Computed values

1. amorphous Ga-Zn-O with Ga:Zn = 1:5, Zn atom (bonded to 4 O; 3.07 Å from the defect) at an O vacancy holding one H (charge +1; as H on metal; the missing O was bonded to 5 Zn; nearest metals Zn at 1.9 Å, Zn at 2.3 Å, Zn at 2.3 Å, Zn at 2.4 Å and Zn at 2.7 Å): DFT (r2SCAN) (remark: such values missed their lab check; a learned potential made the glass) ⁶⁷Zn quadrupolar coupling constant C_Q 19.2 MHz, η (EFG) 0.23
2. single Re atom on freestanding 1T-PtSe2 monolayer with two Se vacancies at nearest sites on opposite faces, adsorbed state, relaxed: r2SCAN+rVV10 Q_B(Re) 0.68 e, Hirshfeld-partitioned spin magnetization on Re 2.82 μ_B, net spin moment 3 μ_B, nearest-neighbor Re–Pt distance 2.48 Å
3. amorphous In-Ga oxide (In:Ga = 1:5), Ga atom (bonded to 4 O; 3.38 Å from the defect) at an O vacancy (charge +2; the missing O was bonded to 1 In and 2 Ga; nearest metals Ga at 2.4 Å, Ga at 2.6 Å, In at 2.6 Å, In at 3.0 Å and Ga at 3.1 Å): DFT (r2SCAN) (remark: not checked against measurements; a learned potential made the glass; includes a lasting rearrangement of the glass; without the cell's charged background, about 0.2 eV higher per unit of positive charge; with the core hole its sign may differ) Ga 1s binding energy shift in the initial-state approximation, relative to the Ga mean in the pristine film -0.01 eV, change in the atom's initial-state Ga 1s binding energy on introducing the defect -0.10 eV
4. zinc blende cadmium telluride, complex of an As dopant on a Te site and a P dopant on a Te site, charge +2, C1 symmetry, local vibrational mode: the 5th highest of 5 found about its light atoms, mostly of atoms other than the defect's P: DFT (r2SCAN) (remark: the defect has a further local mode, which wasn't calculated; may lie within the host's longitudinal optical band) squared amplitude of the normalised mass-weighted eigenvector on one As atom at a distance of 2.33 Å from the defect P 0.36, fractional contribution of a nearby tellurium atom to the kinetic energy of the mode (greater of 2 such contributions) 0.21, fractional contribution of a nearby tellurium atom to the kinetic energy of the mode (lesser of 2 such contributions) 0.16, fractional contribution of a nearby cadmium atom to the kinetic energy of the mode (greater of 2 such contributions) 0.07, fractional contribution of a nearby cadmium atom to the kinetic energy of the mode (lesser of 2 such contributions) 0.03
5. polar orthorhombic (Pca21) ZrO2 with Ca on 6.25% of the cation sites and Mo on 6.25% of the cation sites, stress-free, one quasi-random Zr28Ca2Mo2O64 cell, single domain, axis 1 the long one and 3 along the polarization as counted from fluorite: r2SCAN+rVV10 (remark: not checked against measurements) effective piezoelectric coefficient d33,f of a clamped film along c -6.19 pm/V
6. baddeleyite-type hafnium oxide, Re dopant on a Hf site, charge +3, atom: O with 1 Re at 1.84 Å and 2 Hf at 2.26 to 2.31 Å, 1.8 Å from the defect: PBEsol ΔSCF on r2SCAN geometries (remark: such values missed their lab check) O 1s binding energy shift with respect to the corresponding site in the pristine bulk 1.79 eV, O 1s XPS chemical shift vs. the mean of all oxygen sites in the defect-free crystal 1.56 eV
7. scandium trialuminide (Pm-3m, cubic), Re dopant on a Sc site, Δμ_i ≤ 0 and vacancy E_f ≥ 0 as the only bounds on the rich limits, no limits from other compounds: RPBE on r2SCAN geometries (remark: not checked against measurements) defect formation energy of dissolved Re, Al-rich chemical potentials, bulk Re reference 0.67 eV, defect formation energy of dissolved Re, Sc-rich chemical potentials, bulk Re reference 2.42 eV
8. adsorbate-free anatase TiO2(101), etch step *OH + *OH → *O + H2O(g) (H2O forming from OH and a neighbouring OH; once the site has reacted with 2 HBr), simulation box with 1.16 nm² in-plane area: HSE06-D3(BJ)//r2SCAN+rVV10 (remark: not checked against measurements; the initial surface may have a lower form) reaction energy ΔE with the products at infinite separation 1.23 eV, reaction energy to the adsorbed products, before desorption 0.51 eV
9. amorphous InGaZnO4 (cooled at 3 K/ps), O vacancy (charge 0): DFT (r2SCAN) (remark: not checked against measurements; a learned potential made the glass; with the core hole its sign may differ; some sites may ionize in a larger cell; some sites include a lasting rearrangement of the glass) defect-induced change in the average initial-state 1s binding energy of the same oxygen atoms within 4 Å of the defect (mean across 31 sites) 0.00 eV, initial-state O 1s core-electron binding energy shift (ΔCEBE) from the same atoms in the defect-free host, averaged over O within 4 Å of the defect, minimum of 31 sites sampled -0.14 eV, initial-state chemical shift of the O 1s binding energy (average for neighbouring O atoms up to 4 Å from the defect, relative to their own defect-free values, upper end of the range over 31 sites) 0.12 eV, 1σ of the initial-state O 1s ΔBE across 31 sites (mean over O within 4 Å of the defect, vs. the same atoms without the defect) 0.08 eV
10. rhombohedral LaAlO3 (R-3c), N on O's site, net spin 0 μB at charge +3 and 1 μB at charge +2, in a metastable form at charge +2: HISS (remark: it has rearranged away from the named sites; one charge is never the lowest (negative U); such values missed their lab check) E(q = +3, R_eq of q = +2) − E(q = +3, R_eq of q = +3) 1.49 eV, S_HR in charge state +3, from the geometry of charge state +2 44, ħω_eff, charge state q = +3, along the +3/+2 configuration coordinate 29 meV, ħω_eff, charge state q = +2, along the +3/+2 configuration coordinate 30 meV, FWHM at 0 K of the luminescence from hole capture by a centre of charge +2 0.57 eV
11. (101) face of alpha-cristobalite SiO2 carrying 4.9 hydroxyls per square nanometre as single silanols, O atom (in CHNiO2; bonded to C and Ni; one of 2 alike) of the adsorbed product of the step O-Ni(C5H5)* + HCOOH → O-Ni(O2CH)* + CpH (earlier: NiCp2 binds at O-H and loses Cp as CpH), adsorbate coverage of 0.61 per nm²: PBEsol ΔSCF on r2SCAN+rVV10 geometries (remark: its lab check passed, but had no case like this; the product may have lower forms) O 1s core-level binding energy (CLBE, from the surface's pre-adsorption vacuum level, aligned to one measured peak) 538.04 eV, XPS chemical shift of O 1s from the substrate component 0.10 eV
12. reaction AlH3(N(CH3)3)* → AlH2(N(CH3)3)* + H* on Al/Ni-terminated NiAl(110) precovered with 1.2 iPr-dad per nm², 1.64 nm² cell, iPr-dad: 1,4-diisopropyl-1,4-diazabutadiene: RPBE//rev-vdW-DF2 forward barrier E_a,fwd, referenced to the adsorbed reactant 0.10 eV, transition-state energy referenced to the vapor-phase reactant -0.03 eV
13. gas-phase HF activation by Rh(CH2CHCH2)(CO)2 through oxidative addition to yield RhH(CH2CHCH2)F(CO)2: PW6B95-D3(BJ)//ωB97X-D3(BJ) (remark: the same calculation in ωB97M-V missed its lab check on activation energies) enthalpy of activation at 298 K (singlet pathway, from separated reactants) 157.2 kJ mol⁻¹
14. β-silicon nitride, complex of an Al dopant on a Si site and an O dopant on a N site, at the N site with 3 Si neighbors (average distance 1.73 Å), spin moment 1 μB in the -1 charge state and 0 μB in the -2 charge state: DFT (r2SCAN) (remark: one charge is never the lowest (negative U); the pair isn't bound at some charges) configuration coordinate displacement ΔQ for the -1/-2 transition 2.09 amu^½ Å, peak atomic displacement for the -1/-2 charge-state pair 0.36 Å
15. aqueous [Ce(CH4N2O)(H2O)7]³⁺ ion, dodecahedral, doublet, ligand bound by 1 carbonyl O; ligand, in any protonation state: urea: ωB97M-V/SMD//B3LYP-D4 with no outer waters Wiberg bond order from cerium to the ligand's carbonyl O 0.46, smallest Ce–O(water) Wiberg bond index (WBI) 0.28, largest Wiberg index between cerium and any aqua ligand 0.31
16. MoHCp2 adsorbed on Si-terminated Mo5Si3(110): optB88-vdW//rev-vdW-DF2 (remark: the same calculation in rev-vdW-DF2 missed its lab check) E_form (ref. Mo(s), CH4(g), H2(g)) 9.95 eV
17. normal Si-Si bond with 2 extra H atoms near the interface of SiO2 on the (001) face of Si0.5Ge0.5 strained to Si, d_int = 1.6 Å (in Si0.5Ge0.5, from interface #1): HISS (remark: one site in one model; shallow levels aren't counted; includes a wider rearrangement of the stack; its depth differs with its charge) stable charge state for E_F from E_V to E_C in Si0.5Ge0.5 0.00 e
18. Ni2Al3 intermetallic (P-3m1, trigonal), complex of N at an interstitial site and an Al-site vacancy, V_Al at Wyckoff 2d: LAK + defect scattering theory (remark: not checked against measurements; only metastable, as the same atoms are lower as a pair) direction-averaged residual resistivity per atomic percent in the dilute limit 39.7 μΩ cm per at.%
19. amorphous In-Ga-O with In:Ga = 1:2, O atom (bonded to 3 In and 1 Ga; 3.88 Å from the defect) at interstitial H (charge -1; as a hydroxyl; nearest metals Ga at 2.4 Å, Ga at 2.6 Å, In at 2.7 Å, Ga at 2.9 Å and In at 2.9 Å): DFT (r2SCAN) (remark: such values missed their lab check; a learned potential made the glass; metals trap two of the electrons, and in HSE06 such forms are almost never as stable as charge +1; includes a lasting rearrangement of the glass) ¹⁷O quadrupole coupling C_Q (eQV_zz/h) -1.96 MHz, η (EFG) 0.67
20. V_O in a-Ga-Zn-O (Ga:Zn = 2:1), site-averaged (8 sites, 3 Ga per O site), E_F = CBM, vs ½O2: hybrid DFT (HSE06) (remark: a learned potential made the glass; not checked against measurements) formation energy of the defect in the +2 charge state 5.04 eV
21. isolated Y adatom on Ir(111): transition-state theory on RPBE with r2SCAN+rVV10's prefactor (remark: the same calculation in r2SCAN+rVV10 missed its lab check on barriers) k_hop per path along the easiest direction (T = 25 °C) 2.5e+08 s⁻¹, k_hop per path along the easiest direction (T = 100 °C) 1.5e+09 s⁻¹, k_hop per path along the easiest direction (T = 250 °C) 1.2e+10 s⁻¹, k_hop per path along the easiest direction (T = 400 °C) 3.8e+10 s⁻¹
22. HZO (Pc, monoclinic), complex of a La dopant on a Zr site and a W dopant on a Hf site, polar orthorhombic phase, Hf and Zr in alternate (001) planes, charge -2, spin 3/2, about C1 symmetry, nucleus: Zr with 7 O at 2.05 to 2.22 Å, 3.48 Å from the atom with the most spin: r2SCAN on HSE06 geometries (remark: hardly checked against measurements for such a metal; the isotropic part is numerically unsure by about 3 MHz; the isotropic part lacks core polarization; in a test radical the isotropic part was over 25% off the all-electron value) isotropic component of the ⁹¹Zr hyperfine tensor -4.42 MHz
23. zinc blende indium phosphide, Cd dopant on an In site, charge -1, atom: In with 4 P at 2.53 to 2.57 Å, 4.2 Å from the defect: DFT (r2SCAN) QTAIM atomic charge of In in the ground state 0.82 e, change in In Bader charge relative to the perfect crystal 0.00 e
24. gaseous TiCl2(NEtMe), name: dichloro(ethylmethylamido)titanium: G0W0@ωB97X-D3(BJ)//ωB97X-D3(BJ) (remark: not checked against measurements) IE of occupied level 13, numbered from the top with degenerate levels merged 15.4 eV, IE of occupied level 14, numbered from the top with degenerate levels merged 16.3 eV, IE of occupied level 15, numbered from the top with degenerate levels merged 16.7 eV, IE of occupied level 16, numbered from the top with degenerate levels merged 19.8 eV, IE of occupied level 17, numbered from the top with degenerate levels merged 22.3 eV, IE of occupied level 18, numbered from the top with degenerate levels merged 24.0 eV
25. tantalum nitride (P-62m, hexagonal), Cd dopant on a N site, Δμ_i ≤ 0 and vacancy E_f ≥ 0 as the only bounds on the rich limits, no limits from other compounds: DFT (r2SCAN) (remark: not checked against measurements; may not be converged with the cell's size) defect formation energy of dissolved Cd, Ta-rich chemical potentials, bulk Cd reference 9.30 eV, defect formation energy of dissolved Cd, N-rich chemical potentials, bulk Cd reference 12.00 eV
26. monoclinic ZrO2 (P21/c), Ge on Zr's site, neutral, averaged over directions: HSE06 (partly with r2SCAN force constants) + T-matrix and Boltzmann transport (remark: the same calculation in r2SCAN missed its lab check; the host's anharmonic force constants fit less well than usual) defect concentration n_d that lowers κ_L by 10% at 300 K 6.8e+19 per cm³
27. rhombohedral yttrium oxyfluoride (R-3m, rhombohedral), Cr dopant on an Y site: hybrid DFT (HSE06) (remark: less sure for a partly filled d or f shell; the host's gap may be too narrow; this method missed its lab check) (+2/+1) defect level above the top of the valence band 1.19 eV, (+2/+1) defect level below the bottom of the conduction band 5.45 eV, (+1/0) defect level above the top of the valence band 2.84 eV, (+1/0) defect level below the bottom of the conduction band 3.79 eV, (0/-1) defect level above the top of the valence band 3.66 eV, (0/-1) defect level below the bottom of the conduction band 2.98 eV
28. Ga atom inserted into amorphous Ti37Al27C36, starting positions at the largest voids, after relaxation, mean over sites: RPBE on r2SCAN geometries (remark: the same calculation in r2SCAN missed its lab check; a learned potential made the glass; an estimate, as the glass settled further at some sites; some hops don't start from their lowest state; single hops understate the barrier to diffusion) E_sol(TS) of the lowest-barrier hop, ref. bulk Ga 1.42 eV
29. Mo diffusion along the Σ7 (21-30)[0001] symmetric tilt grain boundary in hcp Ru: DFT (r2SCAN) (remark: this method missed its lab check) Mo–V pair migration energy along [0001] (Ru sites) 1.54 eV, Mo–V pair migration energy along [4-510] (Ru sites) 2.52 eV
30. non-crystalline Ta2O5, one Ne atom, solute at rest in its lowest-energy site in one amorphous cell, centred 2.38 Å from the nearest atom of the solute-free host, minimum solute–host separation r(Ne–O) = 2.49 Å: r2SCAN+rVV10 (remark: a learned potential made the glass) QTAIM charge of Ne -0.03 e, displacement of the most displaced atom of the amorphous host 0.12 Å, glass deformation energy E_def 0.03 eV
31. Mg and Zr co-doped wurtzite GaN (8.33% and 8.33% of cation sites, respectively), (0001) film, in-plane biaxial strain 0%, a single quasi-random Ga40Mg4Zr4N48 configuration, best (lowest) unconstrained path found for reversing P in 48 f.u.: HSE06 on r2SCAN+rVV10 geometries (remark: not checked against measurements) energy barrier for polarization reversal 95.1 meV per formula unit
32. surface reaction (CH3)2NNH2* → N(CH3)2* + NH2* on the (110) facet of Mo precovered with 2.3 acac nm⁻², 1.75 nm² cell, acac: acetylacetonate: rev-vdW-DF2 (remark: this method missed its lab check on clean surfaces' barriers; the layer has a lower arrangement that the search missed; any barrier to entering the layer is left out) transition-state energy referenced to the vapor-phase reactant -0.75 eV